DFT results

Within r2SCAN+SOC, wurtzite CdSe (P63mc) is found to have a theoretical lowest direct band-gap energy E_dir of 0.992 eV. Measurements on CdSe (P63mc) find a band gap of 1.7 eV (hexagonal).